Calculated properties

bilayer of ZrSSe (Se-Zr-S from the bottom) on ZrSSe (S-Zr-Se from the bottom) in AbC AcB stacking, anion positions in capital letters, lowest atomic plane first by HSE06 on r²SCAN+rVV10 geometries (remark: not checked against measurements) => valence band maximum relative to the vacuum above (at Γ) -6.360 eV, share of the valence band maximum on layer 1 from the bottom 72 %, share of the valence band maximum on layer 2 from the bottom 28 %, conduction band minimum relative to the vacuum above (at M) -4.958 eV, share of the conduction band minimum on layer 1 from the bottom 2 %, share of the conduction band minimum on layer 2 from the bottom 98 %
gas-phase dissociative electron attachment e⁻ + SiMe2Ph → SiMe2 + Ph⁻ by CCSD(T)//ωB97X-D3(BJ) (remark: not checked against measurements) => thermochemical threshold energy at 0 K 2.08 eV
clean Ge(001)-2×1 at an in-plane strain of −3.0%, neutral Sb atom on Ge's site, cell cross-section 1.20 nm² parallel to the surface by r²SCAN+rVV10 (remark: the reference has a trapped carrier, so it depends on that one's depth) => mean length of the Sb atom's bonds to the host (in the second atomic layer) 2.65 Å, mean length of the Sb atom's bonds to the host (in the third atomic layer (between the dimer rows)) 2.62 Å, mean length of the Sb atom's bonds to the host (in the third atomic layer (under a dimer row)) 2.75 Å, mean length of the Sb atom's bonds to the host (in the fourth atomic layer (between the dimer rows)) 2.62 Å, mean length of the Sb atom's bonds to the host (in the fourth atomic layer (under a dimer row)) 2.59 Å, mean length of the Sb atom's bonds to the host (in the sixth atomic layer) 2.60 Å
gas-phase reaction MoCp2 + Si(OH)(OSiH3)3 → MoH(OSi(OSiH3)3)Cp2, second reactant: a molecular model of a lone silanol; surface modeled: silica by transition-state theory with Eckart tunneling on PBE0-D3(BJ)//ωB97X-D3(BJ) (remark: not checked against measurements; needs a change of spin, so may be far slower; another path, which needs no crossing of spins, may set the rate) => log10 of the rate constant in cm³ molecule⁻¹ s⁻¹ (100 °C, singlet path, high-pressure limit) -20.1, log10 of the rate constant in cm³ molecule⁻¹ s⁻¹ (200 °C, singlet path, high-pressure limit) -19.6, log10 of the rate constant in cm³ molecule⁻¹ s⁻¹ (300 °C, singlet path, high-pressure limit) -19.2, log10 of the rate constant in cm³ molecule⁻¹ s⁻¹ (400 °C, singlet path, high-pressure limit) -18.9
H-terminated InN(0001) apart from the reaction site, reaction SiH3* + H* → SiH4(g) (recombinative desorption) at two neighbouring top atoms (In-SiH3 and In-H), H on 3 of every 4 surface atoms, 1.30 nm² slab cell by r²SCAN+rVV10 (remark: not checked against measurements) => reaction energy (to the separated products) 1.15 eV
oxidation of the Si-Si bond in the silicon cluster model SiH2F-SiH3 by aqueous H2O2/NH3, nonconcerted oxidation, 3 additional explicit H₂O, 1 M preformed etchant complex by DLPNO-CCSD(T)/CBS//B3LYP-D4 plus ωB97M-V/SMD solvation (remark: this method missed its lab check; the change with temperature is unreliable) => log10 of the Eyring rate per bond in s⁻¹ (80 °C, 1 mol/L of preassociated etchant) 4.8
plasma-free ALD of Ir metal on Ir(100) by successive pulses of Ir(CH2CHCH2)(CO)3, O3 and H2, doses: 10 Pa for 2 s then 100 Pa for 10 s then 100 Pa for 10 s, with 5 s purges by a mean-field microkinetic model on r²SCAN+rVV10//rev-vdW-DF2 (worse than guessing on published processes) (remark: this model missed its lab check; the precursor already loosens a ligand as it lands; the model has no sink for the precursor's carbon, so any that stays limits growth; no sign that the precursor is stable) => highest temperature of the ALD window (scanned from 50 to 400 °C) 300 °C
Rh(C2H4)2(acac) adsorbed on Rh(111) precovered with 7.6 CO per nm², 1.57 nm² cell, acac: acetylacetonate by rev-vdW-DF2 (remark: this method missed its lab check on clean surfaces; it may split as it lands) => change in adsorption energy from the clean surface (positive if weaker) 0.68 eV
a free-standing (011) film of 8 cation layers cut from polar orthorhombic (Pca21) HfO2, polar axis c, with 1 × (3 O replaced by 2 N) on each face per 37 Å² cell by HSE06 on r²SCAN+rVV10 geometries (remark: this method missed its lab check; the k-mesh can miss a band edge) => ionisation energy (from the bulk band edge, polarization's positive face) 7.17 eV
bare a-Al2O3, surface Al atom (bonded to 3 O, and to N of the adsorbate; 0.2 Å below the adsorbate-free surface's top heavy atom) beside intact adsorbed HNMe2, θ = 0.90 nm⁻² by r²SCAN on r²SCAN+rVV10 geometries (remark: one small patch, and a learned potential made the glass) => Bader charge of Al (ground state) 2.46 e, Bader charge of Al (with the core hole, counting its charge) 2.91 e
TiRu [Pm-3m], Mg diffusion via vacancies, Ti-site substitutional–vacancy pair, vacancy also on the Ti site by r²SCAN (remark: not checked against measurements; an upper bound; activation energies built on it missed their lab check) => migration barrier (in all three dimensions) 2.63 eV, top of the highest hop in which the guest moves (above the lowest guest-vacancy pair) 2.09 eV
GaN (wurtzite), Be content 16.7% and Hf content 16.7% of cation sites, single-domain, fully relaxed Ga32Be8Hf8N48 supercell, one special quasi-random structure by r²SCAN (remark: the same calculation in r2SCAN+rVV10 missed its lab check) => piezoelectric constant d33 9.4 pm/V, piezoelectric constant d31 -3.7 pm/V, piezoelectric constant d15 -1.7 pm/V, piezoelectric constant d33,f of a clamped film (along c) 6.34 pm/V